Calculated properties

In experiments on AlN (wurtzite, P63mc), the defect level above the valence band is 740 meV, or 0.74 eV (film, for Zn, acceptor, photoluminescence). DD-RSH-CAM predicts that Zn on Al's site in wurtzite AlN (P63mc) (remark: a lower state may be missing; this method missed its lab check) has a transition level above valence band (+1/0) of 0.65 eV, a transition level below conduction band (+1/0) of 5.75 eV, a transition level above valence band (0/-1) of 1.51 eV and a transition level below conduction band (0/-1) of 4.89 eV.

HSE06-D3(BJ) on r²SCAN+rVV10 geometries predicts that a bilayer of MoSSe (S-Mo-Se from the bottom) on WSe2 midway between AbA BcB and AbA CaC stacking (sites lettered from the bottom, anions in capitals, strained to a common lattice) (remark: not checked against measurements) has an electrostatic potential step (vacuum above minus below) of 696.4 mV.

LAK on r²SCAN geometries gives an O atom (bonded to 1 In and 3 Zn; 3.06 Å from the defect) at an O vacancy holding one H (charge +1; as H on metal; the missing O was bonded to 2 In and 2 Zn; nearest metals Zn at 1.8 Å, Zn at 2.3 Å, In at 2.5 Å, In at 2.6 Å and Zn at 2.8 Å) in non-crystalline In-Zn oxide of metal composition In:Zn = 1:3 (remark: such values missed their lab check; a learned potential made the glass; the sign means little, as η is near 1) a quadrupole coupling C_Q of ¹⁷O of 2.03 MHz.

r²SCAN with half a core hole predicts that an O atom (neighbours Ga at 1.80 Å (which has 4 O), Zn at 1.90 Å (4 O), Zn at 2.01 Å (4 O); 1.72 Å from the defect) at an O vacancy (charge +2; the missing O was bonded to 1 In, 1 Ga and 1 Zn; nearest metals Zn at 1.7 Å, In at 2.3 Å, Ga at 2.3 Å, Ga at 3.3 Å and Zn at 3.5 Å) in amorphous InGaZnO4 of low density (4.75 g/cm³) (1 eV broadening, energy scale calibrated to ZnO's measured peak) (remark: such values missed their lab check; a learned potential made the glass) has an onset of the O K-edge absorption (where the cross-section reaches 0.25 Mb) of 531.74 eV, a centroid of the O K-edge absorption (over 528 to 548 eV) of 538.85 eV and a peak energy of the O K-edge absorption (the only peak) of 535.1 eV.

DFT (PBEsol) predicts that a silver interstitial in GaN (gallium nitride) (at the global minimum of its migration energy profile) (remark: a rival form or path lies close; not checked against measurements) has a relaxation volume (charge +1, Fermi level at the valence band top) of 19.8 Å³ and a relaxation volume (charge +1, Fermi level at the conduction band bottom) of 25.4 Å³.

ωB97M-V//ωB97X-D3(BJ) gives the gas-phase dissociation of the loosely bound SnCl₂(AsH₃)⁻ complex into SnCl₂⁻ and AsH₃ (remark: not checked against measurements) a dissociation energy at 0 K of 0.15 eV.

detailed balance with unit sticking on r²SCAN+rVV10//rev-vdW-DF2 predicts that MoO₂ on Si-terminated h-MoSi₂(10-11) (remark: the same calculation in rev-vdW-DF2 missed its lab check on binding energies) has a log10 of the desorption rate constant in s⁻¹ (200 °C) of -46.5, a log10 of the desorption rate constant in s⁻¹ (300 °C) of -35.1 and a log10 of the desorption rate constant in s⁻¹ (400 °C) of -27.1.

rev-vdW-DF2 predicts that TiF* on N/Ti-terminated TiN(100) has a net Bader charge on the adsorbate of 0.59 e, a work function change on adsorption (one adsorbate per 1.07 nm²) of 0.93 eV and a highest harmonic wavenumber of the adsorbate of 655 cm-1.

LC-ωPBE-D3(BJ)/SMD//B3LYP-D4 with no outer waters predicts that the aqueous conversion of [Sr(C2O4)(H2O)6] (square antiprismatic, singlet, ligand bound by 2 carboxyl O) to [Sr(C2O4)(H2O)6] (capped octahedral, singlet, ligand bound by 1 carboxyl O) (ligand, in any protonation state: oxalate) (remark: not checked against measurements) has a standard Gibbs energy change at 25 °C of 11.4 kJ/mol.

rev-vdW-DF2//r²SCAN+rVV10 predicts that the etch step CH3Cl(g) → CH3 (on 1 O) + Cl (on 1 Hf) (CH3Cl breaking its C-Cl bond) on adsorbate-free m-HfO₂(-111) (surface area of 1.31 nm² per cell) (remark: not checked against measurements) has an adsorption energy before reaction (negative if bound) of -0.66 eV and a reaction energy (from the separated reactants to the product) of -1.64 eV.

RPBE//PBE0-D3(BJ) predicts that the gas-phase reaction BH2Br → BHBr + H (remark: not checked against measurements) has a reaction enthalpy at 298 K of 406.7 kJ/mol.

HSE06 hybrid DFT gives MoPt₂Si₃ (molybdenum platinum silicide) (Pmc2₁, No. 26) (structure optimized with r2SCAN, axes chosen so that b > c > a) a product ρλ of resistivity and mean free path (constant mean free path, along a) of 20.7 ×10⁻¹⁶ Ω m², a product ρλ of resistivity and mean free path (constant mean free path, along b) of 52.6 ×10⁻¹⁶ Ω m², a product ρλ of resistivity and mean free path (constant mean free path, along c) of 18.9 ×10⁻¹⁶ Ω m² and a product ρλ of resistivity and mean free path (constant mean free path, from the conductivity's mean over directions) of 24.9 ×10⁻¹⁶ Ω m².

r2SCAN meta-GGA gives monoclinic (P21/c) ZrO2 with La on 6.25% of the cation sites and Nb on 6.25% of the cation sites (clamped to the polar phase's (001) plane at 0% biaxial strain, in its own lowest orientation, one quasi-random Zr28La2Nb2O64 cell) (remark: not checked against measurements) a calculated band gap (counting any defect levels) of 3.5 eV.

a collision-limit estimate on r²SCAN-D4//PBE0-D3(BJ) gives the gas-phase reaction GeF2(OH)2 → GeF2(OH) + OH (remark: not checked against measurements) a log10 of an upper bound on the high-pressure rate constant in s⁻¹ (200 °C) of -27.3, a log10 of an upper bound on the high-pressure rate constant in s⁻¹ (300 °C) of -19.3 and a log10 of an upper bound on the high-pressure rate constant in s⁻¹ (400 °C) of -13.7.

rev-vdW-DF2 on r²SCAN+rVV10 geometries predicts that the reaction Si-CH3 + H2O → Si-OH + CH4 of one molecule with one Si-CH3 bond in organosilicate glass (SiCOH) with one methyl group to three Si (modelled as Si30C10O55H30) (at one 1.83 Å bond picked for a low transition state, with the attacked Si bonded to 3 O and 1 C, and the leaving C to 3 H and 1 Si at angles of 109°, 111° and 113° to the bond) (remark: the same calculation in r2SCAN+rVV10 missed its lab check on reaction energies; the glass is a bond-switching model) has a reaction energy (from the free gas and the empty glass, with the by-product removed to the gas, negative if favourable) of -1.17 eV.

harmonic transition-state theory on optB88-vdW//rev-vdW-DF2 gives the reaction MoOBr3* → MoBr3* + O* on Mo/N-terminated β-Mo2N(001) (remark: the same calculation in rev-vdW-DF2 missed its lab check on barriers; a much lower path may exist; a reactant or product has no intact minimum) a log10 of the forward rate constant in s⁻¹ (200 °C) of -0.7, a log10 of the forward rate constant in s⁻¹ (300 °C) of 1.8 and a log10 of the forward rate constant in s⁻¹ (400 °C) of 3.5.